Compound, System, Theory, Remark, Result
non-crystalline Ga-Zn oxide of metal composition Ga:Zn = 1:1, "O atom (bonded to 1 Ga and 3 Zn; 2.90 Å from the defect) at an O vacancy holding one H (charge +1; as H on metal; the missing O was bonded to 2 Ga and 2 Zn; nearest metals Ga at 1.8 Å, Zn at 2.0 Å, Ga at 2.5 Å, Zn at 2.7 Å and Zn at 2.9 Å)", r2SCAN, such values missed their lab check; a learned potential made the glass, quadrupole coupling C_Q of ¹⁷O -2.22 MHz; field-gradient asymmetry η 0.37
a-Si₃N₄ surface bearing 4.3 NH₂ groups and 4.3 NH groups per nm², "RuO4 adsorbed on a full inhibitor layer of acetic acid (bound by AcOH + NH2* → C2H3O2* + NH3; 4.3 per nm²), lateral cell area 1.16 nm², under 10 Pa of gas", transition-state theory on r2SCAN+rVV10, not checked against measurements; one patch of a glass that a learned potential made; the slab has a lower form; with estimated vibrations, "log10 of the equilibrium fractional coverage by the intact molecule, ignoring reactions (250 °C) -5.8"
gas-phase reaction Lu(NEtMe)3 → Lu(NHMe)(NEtMe)2 + C2H4, -, ωB97M-V//PBE0-D3(BJ), not checked against measurements, reaction enthalpy at 298 K 83.7 kJ/mol; Gibbs energy of reaction at 298 K and 1 bar 29 kJ/mol; Gibbs energy of reaction at 500 K and 1 bar -9 kJ/mol; Gibbs energy of reaction at 700 K and 1 bar -47 kJ/mol
Si–N bond cleavage in the silicon nitride cluster model Si(OH)₃-N(SiH₃)₂ by HF with H₃PO₄ in aqueous solution, "3 extra explicit H2O, [preassociated etchant] = 1 M, associative mechanism", ωB97M-V/C-PCM//B3LYP-D4, this method missed its lab check, "Gibbs energy of the third intermediate relative to the separated reactants (adduct, 25 °C) 40.7 kJ/mol; Gibbs energy of the fourth transition state relative to the separated reactants (H transfer, 25 °C) 47.5 kJ/mol; Gibbs energy of the fourth intermediate relative to the separated reactants (adduct, 25 °C) 10.6 kJ/mol; Gibbs energy of the fifth transition state relative to the separated reactants (Si-N breaks, 25 °C) 11.1 kJ/mol; Gibbs energy of the product complex relative to the separated reactants (25 °C) -26.5 kJ/mol"
a-InGaZnO (In:Ga:Zn = 1:2:1), "Ga atom (bonded to 5 O; to 4 O without the defect; 2.86 Å from the defect) at an O vacancy (charge 0; the missing O was bonded to 1 In and 2 Ga; nearest metals In at 1.6 Å, Ga at 1.7 Å, Ga at 2.9 Å, In at 3.1 Å and Zn at 3.4 Å)", r2SCAN, such values missed their lab check; a learned potential made the glass; includes a lasting rearrangement of the glass, quadrupole coupling C_Q of ⁷¹Ga 22.1 MHz; field-gradient asymmetry η 0.77
AlBr₃⁺ + CO + 2e⁻ channel in electron ionization of gas-phase AlBr₃(CO), -, CCSD(T)//ωB97X-D3(BJ), not checked against measurements, thermochemical threshold energy at 0 K 10.99 eV
polar orthorhombic (Pca21) Hf0.5Zr0.5O2 with Gd on 6.25% of the cation sites and compensating vacancies on 1.56% of the O sites, "(001) film at +1% biaxial strain, one quasi-random Hf15Zr15Gd2O63 cell, uniform polarization reversal through the tetragonal structure", r2SCAN+rVV10, "the tetragonal structure is no minimum here, so the path may pass by others; 4f levels left out", volume per cation site (at the transition state) 34.44 Å³; theoretical band gap (at the transition state) 4.05 eV
single Sc adatom on a free-standing pristine 1T-PtS₂ monolayer, at the relaxed adatom position, r2SCAN+rVV10, this method missed its lab check, distance from the sheet's mid-plane 1.55 Å